NbTiHf2O8 [P1] by SevenNet-0 (machine-learned potential) → E_form -3.14 eV per atom
AuH4BiO4 [P2/m] by MACE-MPA-0 (machine-learned potential) (remark: doubtful: it includes the strain energy of another functional's geometry) → E_form -0.95 eV per atom
W2VSi6 [C2/m] by DFT-LDA (remark: doubtful: it includes the strain energy of another functional's geometry) → E_form -0.46 eV per atom
Ni2CoW [Pmmm] by rev-vdW-DF2 (remark: not the ground state; doubtful: it includes the strain energy of another functional's geometry) → E_form 0.05 eV per atom
V2HgAg2O7 [P-42_1m] by PBE+U → E_form -1.48 eV per atom
GePb4C5 [R3m] by PET-MAD-S 1.6 (machine-learned potential) (remark: doubtful: it includes the strain energy of another functional's geometry) → E_form 1.37 eV per atom
InGa4As5 [R3m] by LAK (remark: doubtful: it includes the strain energy of another functional's geometry) → E_form -0.46 eV per atom
LuInO3 [P63/mmc] by PBE+D3 → E_form -2.66 eV per atom